DFT results

When Tl3BO3 (thallium(I) orthoborate) in No. 176 is calculated with DFT-r2SCAN, the F_vib(50 K) is 58 meV/atom, the F_vib(100 K) is 52 meV/atom, the F_vib(200 K) is 28 meV/atom, the F_vib(298 K) is -4 meV/atom, the F_vib(600 K) is -139 meV/atom and the F_vib(1000 K) is -372 meV/atom.
When Ca10O24P6Te in No. 147 is calculated with DFT-r2SCAN, the F_vib(50 K) is 80 meV/atom, the F_vib(100 K) is 79 meV/atom, the F_vib(200 K) is 69 meV/atom, the F_vib(298 K) is 53 meV/atom, the F_vib(600 K) is -30 meV/atom and the F_vib(1000 K) is -193 meV/atom.